Computed values

r2SCAN+rVV10 run on tetragonal Na2GaAlSe4 (I-4) finished: mean electron mass = 0.26 electron masses
r²SCAN run on monoclinic Li2P2Se6 (C2/m) finished: hole mass (at 12° from the normal to the ab plane) = 0.59 m_e, hole mass (along b) = 0.95 m_e, hole mass (at 12° from a) = 1.9 m_e
r2SCAN+U run on NaPu4O12 (P-1) finished: energy above hull = 149 meV/atom, density = 7.13 g/cm³
r2SCAN+rVV10 run on rhombohedral FrBrCl2 (R-3m) finished: field gradient Vzz (Cl) = 25.5 ×10²¹ V/m², field gradient's asymmetry (Cl) = 0.00, quadrupole coupling size (Cl) = 50.4 MHz, highest NQR line (Cl) = 25.2 MHz
r²SCAN run on hexagonal LaMgRu (P-62m) finished: states at the Fermi level per eV per atom of its element (La 5d) = 0.66, states at the Fermi level per eV per atom of its element (La 4f) = 0.068, states at the Fermi level per eV per atom of its element (Ru 4d) = 0.65
r2SCAN+rVV10 run on monoclinic AgSbCl6 (C2/m) finished: hole mass (along [101]) = 0.63 m_e, hole mass (along b) = 3.7 m_e, hole mass (at 2° from [10−1]) = 22 m_e
r2SCAN+rVV10 run on tetragonal Li2InGaTe4 (I-4) finished: bulk over shear modulus = 2.31, longitudinal sound speed = 3.14 km/s, transverse sound speed = 1.64 km/s, mean sound speed = 1.84 km/s, Debye temperature = 174 K, minimum lattice thermal conductivity = 0.36 W/(m K)
r2SCAN+rVV10 shifted to the HSE06 gap run on pseudocubic cadmium indium selenide finished: computed onset above band gap = 0.04 eV, onset of direct absorption at 10 per μm = 3.03 eV, direct absorption at 589 nm = 3.8 per μm, efficiency of an ideal solar cell 0.5 μm thick by direct absorption = 24.9 %
r²SCAN run on monoclinic Pt2O2F3 (C2/c) finished: nearest neighbours (Pt–O) = 1.99 Å, nearest neighbours (Pt–F) = 2.04 Å
r²SCAN run on orthorhombic MgMnHfS4 (Imma) finished: bulk modulus = 72 GPa
HSE06 run on orthorhombic C2H3Cl3GaN (Pnma) finished: computed least direct gap = 6.52 eV, computed band gap with spin-orbit coupling = 6.51 eV
r2SCAN+rVV10 run on Cs2PbBr6 (Fm-3m) finished: nearest neighbours (Pb–Br) = 2.71 Å, nearest neighbours (Cs–Br) = 3.84 Å